formula; space group; case; experimental value; theory; calculated energy gap [eV]
RaOs₂O₆; P-31m; -; -; r²SCAN; 0.87
CsLiSnAs2; I-4m2; -; -; HSE; 0.75
Mg₃Ni₂H₁₂; P-4m2; -; -; r²SCAN; 0.00
Zr₃Bi; P6₃/mmc; -; Zr3Bi (A15, Pm-3n): band gap 0 eV (a metal, no gap); r²SCAN; 0.00
Li₄PbS₃; R-3m; -; -; HSE; 2.69
KCuO; Cmcm; -; -; GGA-PBE; 1.22
La₂Ni₁₂Si₅; R-3m; NM calculation; -; r²SCAN; 0.00
YTeCl; Pmmn; -; -; HSE; 1.88